We ran r²SCAN on an In atom (bonded to 5 O; to 6 O without the defect; 2.34 Å from the defect) at an O vacancy (charge +2; the missing O was bonded to 3 In and 1 Ga; nearest metals Ga at 2.1 Å, In at 2.3 Å, In at 2.4 Å, In at 2.8 Å and Zn at 2.9 Å) in amorphous In-Ga-Zn-O (In:Ga:Zn = 3:2:1) (remark: not checked against measurements; a learned potential made the glass; includes a lasting rearrangement of the glass; without the cell's charged background, about 0.2 eV higher per unit of positive charge; with the core hole its sign may differ) and found that its In 1s binding energy shift without final-state effects, relative to the In average in the defect-free film is -0.25 eV and its initial-state In 1s core-level binding energy shift relative to the same atom in the defect-free structure is 0.36 eV.
When an In atom (bonded to 5 O and 1 H; to 5 O without the defect; 2.05 Å from the defect) at interstitial H (charge -1; as H on metal; nearest metals In at 2.0 Å, In at 2.1 Å, In at 2.3 Å, Zn at 2.8 Å and Ga at 3.4 Å) in amorphous In-Ga-Zn oxide (In:Ga:Zn = 5:1:3) is calculated with r²SCAN (remark: not checked against measurements; a learned potential made the glass; usually not the lowest form at this charge; without the cell's charged background, about 0.2 eV higher per unit of positive charge; with the core hole its sign may differ), the In 1s binding energy shift without final-state effects, relative to the In average in the defect-free film is -0.08 eV and the initial-state In 1s core-level binding energy shift relative to the same atom in the defect-free structure is 0.20 eV.
We ran r²SCAN on an In atom (bonded to 6 O; 3.87 Å from the defect) at an O vacancy (charge 0; the missing O was bonded to 1 In, 1 Ga and 1 Zn; nearest metals In at 1.1 Å, Zn at 1.8 Å, Ga at 2.9 Å, Zn at 3.1 Å and Zn at 3.3 Å) in amorphous In-Ga-Zn oxide (In:Ga:Zn = 1:1:4) (remark: not checked against measurements; a learned potential made the glass; with the core hole its sign may differ) and found that its In 1s binding energy shift without final-state effects, relative to the In average in the defect-free film is -0.17 eV and its initial-state In 1s core-level binding energy shift relative to the same atom in the defect-free structure is 0.00 eV.
We ran r²SCAN on an In atom (neighbours O at 2.17, 2.17, 2.19, 2.24, 2.28 and 2.31 Å; nearest metal Ga at 3.14 Å; 3.12 Å from the defect) at interstitial H (charge +1; as a hydroxyl; nearest metals Ga at 2.3 Å, In at 2.5 Å, In at 2.8 Å, In at 3.1 Å and Zn at 3.2 Å) in a-InGaZnO4 obtained at a quenching rate of 3 K ps⁻¹ (remark: not checked against measurements; a learned potential made the glass; without the cell's charged background, about 0.2 eV higher per unit of positive charge; with the core hole its sign may differ) and found that its In 1s binding energy shift without final-state effects, relative to the In average in the defect-free film is 0.36 eV and its initial-state In 1s core-level binding energy shift relative to the same atom in the defect-free structure is 0.24 eV.
We ran r²SCAN on an In atom (bonded to 6 O; 2.37 Å from the defect) at an O vacancy holding one H (charge +1; as H on metal; the missing O was bonded to 1 In and 3 Ga; nearest metals Ga at 1.6 Å, Ga at 2.3 Å, In at 2.4 Å, Ga at 2.5 Å and Ga at 3.1 Å) in amorphous In-Ga-Zn-O (In:Ga:Zn = 1:3:2) (remark: not checked against measurements; a learned potential made the glass; without the cell's charged background, about 0.2 eV higher per unit of positive charge; with the core hole its sign may differ) and found that its In 1s binding energy shift without final-state effects, relative to the In average in the defect-free film is 0.18 eV and its initial-state In 1s core-level binding energy shift relative to the same atom in the defect-free structure is 0.04 eV.
We ran r²SCAN on an In atom (bonded to 5 O; 3.26 Å from the defect) at interstitial H (charge -1; as H on metal; nearest metals Zn at 1.7 Å, Zn at 1.8 Å, In at 2.1 Å, In at 3.1 Å and In at 3.3 Å) in amorphous In-Ga-Zn-O (In:Ga:Zn = 2:1:1) (remark: not checked against measurements; a learned potential made the glass; usually not the lowest form at this charge; without the cell's charged background, about 0.2 eV higher per unit of positive charge; with the core hole its sign may differ) and found that its In 1s binding energy shift without final-state effects, relative to the In average in the defect-free film is 0.30 eV and its initial-state In 1s core-level binding energy shift relative to the same atom in the defect-free structure is 0.02 eV.
When an In atom (bonded to 5 O; 3.22 Å from the defect) at interstitial H (charge +1; as a hydroxyl; nearest metals In at 2.6 Å, In at 2.7 Å, Zn at 2.9 Å, In at 3.2 Å and In at 3.3 Å) in amorphous In-Ga-Zn-O (In:Ga:Zn = 4:2:3) is calculated with r²SCAN (remark: not checked against measurements; a learned potential made the glass; without the cell's charged background, about 0.2 eV higher per unit of positive charge; with the core hole its sign may differ), the In 1s binding energy shift without final-state effects, relative to the In average in the defect-free film is 0.66 eV and the initial-state In 1s core-level binding energy shift relative to the same atom in the defect-free structure is 0.10 eV.
When an In atom (bonded to 6 O; to 5 O without the defect; 3.04 Å from the defect) at interstitial H (charge -1; as H on metal; nearest metals In at 1.8 Å, Ga at 1.9 Å, In at 2.8 Å, In at 3.0 Å and In at 3.2 Å) in amorphous In-Ga-Zn-O (In:Ga:Zn = 3:1:1) is calculated with r²SCAN (remark: not checked against measurements; a learned potential made the glass; usually not the lowest form at this charge; without the cell's charged background, about 0.2 eV higher per unit of positive charge; with the core hole its sign may differ), the In 1s binding energy shift without final-state effects, relative to the In average in the defect-free film is -0.29 eV and the initial-state In 1s core-level binding energy shift relative to the same atom in the defect-free structure is 0.04 eV.